r2SCAN+U+rVV10 predicts that monoclinic ordered Cs0.5K0.5FeI4 in C2/m has a ΔEf of -0.74 eV/atom. r2SCAN+U+rVV10 gives monoclinic ordered Na0.5Li0.5CoCl3 in C2/c a ΔEf of -1.42 eV/atom. r2SCAN meta-GGA predicts that orthorhombic ordered W0.25Mo0.75B in Imm2 has a ΔEf of -0.49 eV/atom. r2SCAN meta-GGA predicts that monoclinic K2UTiN4 in P2/m has a ΔEf of -1.13 eV/atom. r2SCAN meta-GGA gives HgB4O6F2 in P-1 a ΔEf of -2.35 eV/atom. r2SCAN meta-GGA gives hexagonal LaCeH2Te2 in P-6m2 a ΔEf of -1.42 eV/atom. r2SCAN+rVV10 predicts that Ba3S4I2 in C2/c has a ΔEf of -1.85 eV/atom. r2SCAN meta-GGA gives rhombohedral Mg16HfAl12 in R3m a ΔEf of -0.04 eV/atom. r2SCAN+U+rVV10 gives CuMn3Cl8 in C2/m a ΔEf of -1.39 eV/atom. r2SCAN+rVV10 gives rhombohedral Sr3La3YTe8 in R-3m a ΔEf of -1.87 eV/atom. r2SCAN meta-GGA gives rhombohedral CoCrTe6 in R-3 a ΔEf of -0.07 eV/atom. r2SCAN+rVV10 predicts that orthorhombic Sr6P3O in Cmc21 has a ΔEf of -1.50 eV/atom. r2SCAN+rVV10 gives monoclinic Au2NpBr6 in C2/c a ΔEf of -0.89 eV/atom. r2SCAN meta-GGA predicts that Fe2HfIn in Pmma has a ΔEf of -0.10 eV/atom. r2SCAN meta-GGA predicts that monoclinic ordered Rb0.5Li3.5SiO4 in C2/m has a ΔEf of -2.52 eV/atom. r2SCAN+rVV10 gives monoclinic C13H13NO3S in P21 a ΔEf of -0.18 eV/atom. r2SCAN meta-GGA predicts that orthorhombic K2Bi(IO3)5 in Aem2 has a ΔEf of -0.74 eV/atom. r2SCAN meta-GGA gives orthorhombic NiGa3 in Pnma a ΔEf of -0.21 eV/atom. r2SCAN meta-GGA predicts that Cs3(B12H12)Br in R-3m has a ΔEf of -0.55 eV/atom. r2SCAN+U gives tetragonal CaMg30TiO32 in P4/mmm a ΔEf of -3.01 eV/atom. r2SCAN meta-GGA gives double hexagonal close-packed cerium metal a ΔEf of 0.07 eV/atom. r2SCAN meta-GGA gives ScCo3C in Pm-3m a ΔEf of -0.17 eV/atom. r2SCAN+U gives Mn4SnH2Si4B2O18 in P-1 a ΔEf of -2.50 eV/atom. r2SCAN meta-GGA gives rhombohedral FrBi(SO4)2 in R-3 a ΔEf of -1.65 eV/atom. r2SCAN meta-GGA gives hexagonal SrCu2Ag3 in P6/mmm a ΔEf of -0.08 eV/atom. r2SCAN meta-GGA predicts that monoclinic Ba2PuPoO6 in C2/m has a ΔEf of -2.65 eV/atom. r2SCAN+U gives tetragonal Ba2YWO6 in P42/m a ΔEf of -3.16 eV/atom. r2SCAN+rVV10 gives monoclinic CsLaVSe4 in P21/m a ΔEf of -1.54 eV/atom. r2SCAN meta-GGA predicts that orthorhombic Mg6InGa5 in Immm has a ΔEf of -0.12 eV/atom. r2SCAN meta-GGA gives tetragonal Sc5Mg2Pd2Pt in P4/mbm a ΔEf of -0.66 eV/atom. r2SCAN meta-GGA predicts that Cu5Au7 in C2/m has a ΔEf of -0.02 eV/atom. r2SCAN meta-GGA predicts that tetragonal LaScMnGe2 in I-4m2 has a ΔEf of -0.78 eV/atom.